Calculated properties

Q: What does r2SCAN give for a Ga1 O1 Sr3(011) slab (space group Imma)?
A: The surface energy is 0.74 J/m2.

Task: estimate the r2SCAN result for the (331) surface of BeO (space group Fm-3m).
Answer: surface energy 0.26 J/m2

Q: What does r2SCAN+U give for a Ca7 Mg2 N6(401) slab (space group C2/m)?
A: The surface energy is 0.85 J/m2.

Task: estimate the r2SCAN result for a Fe3 In2 N2 Ni3(11-23) slab (space group R-3m).
Answer: surface energy 1.47 J/m2

Task: estimate the r2SCAN result for a C1 N4 Ti2(101) slab (space group Immm).
Answer: surface energy 0.63 J/m2

Task: estimate the r2SCAN+rVV10 result for the (0001) surface of Ge2(SO3)(SeO3)3 (space group R-3).
Answer: surface energy 0.95 J/m2

Q: What does r2SCAN give for a Ca2 Ni1 Si3(112) slab (space group Fddd) (no spin)?
A: The surface energy is 1.10 J/m2.

Task: estimate the PBEsol result for the (023) surface of La2AcS4 (space group Cmcm).
Answer: surface energy 0.62 J/m2

Q: What does r2SCAN give for a Co5 Ga6 Mn1(100) slab (space group Immm)?
A: The surface energy is 1.36 J/m2.

Task: estimate the r2SCAN+rVV10 result for the (100) surface of Li7CuGa8S16 (space group P-4).
Answer: surface energy 0.68 J/m2

Q: What does r2SCAN give for a Cr1 Mg2 N3(-111) slab (space group P-1)?
A: The surface energy is 0.80 J/m2.

Task: estimate the r2SCAN result for a Ba2 O6 Ta1 Tl1(100) slab (space group Fm-3m).
Answer: surface energy 1.07 J/m2